Simulation summary

Q: What does DFT (PBEsol) give for rhombohedral In6GaSb2As5 (#160) (remark: without LO-TO splitting)?
A: The highest optical phonon frequency at Γ is 242 cm-1.

Q: What does M06-SX give for triclinic Cd3Hg3S2Se4 (#1)?
A: The computed bandgap energy is 0.9 eV.

Task: estimate the DFT (PBEsol) result for rhombohedral Ti3Mo3IrAl (#146).
Answer: mean atomic volume 15 Å^3/atom

Q: What does DFT (r2SCAN) give for trigonal B2Al4N5P (#156)?
A: The density ρ is 3.052 g/cc, the avg. NN distance rNN is 1.769 Å, the lattice parameter along the a axis is 2.879 Å, the lattice parameter c is 17.47 Å and the average B-site bond length (first coordination sphere) is 1.709 Å.

Task: estimate the DFT (PBEsol) result for trigonal SrSbBiO6 (#149) (under uniaxial strain of -1.5% in the [11-20] direction) (remark: without LO-TO splitting).
Answer: highest optical phonon frequency at Γ 621 cm-1

Q: What does hybrid DFT (HSE06) give for tetragonal Ca3ZnSn2 (#123)?
A: The near-Fermi-level density of states (DOS, window half-width ≈ 0.2 eV) is 0.315 states/eV per atom.

Task: estimate the PET-OMat-S (machine-learned potential) result for NaAgCdS2 (P3m1).
Answer: mean atomic volume 23 Å^3/atom

Q: What does DFT (r2SCAN) give for SrCaGa (P4/nmm)?
A: The near-Fermi-level density of states (DOS, window half-width ≈ 0.2 eV) is 1.003 states/eV per atom.